Calculated properties

Calculations on the gas-phase proton-transfer reaction SiF₄ + HCOOH → SiF₃OCHO + HF with PBE0-D3(BJ)//ωB97X-D3(BJ) (remark: the same calculation in ωB97M-V missed its lab check on activation energies; the saddle lies below the separated products) yield an activation enthalpy at 298 K (from separated reactants, singlet path) of 40.9 kJ/mol.

Calculations on the abstraction NbCl₅(g) + H(g) → NbCl₄(g) + HCl(g) with r²SCAN-D4//ωB97X-D3(BJ) (remark: the same calculation in ωB97M-V missed its lab check on activation energies) yield an activation enthalpy at 298 K (from separated reactants, doublet path) of -11.8 kJ/mol.